DFT results

Ca2HoTaO6 in No. 14 | r2SCAN meta-GGA | volume 13.0 Å³ per atom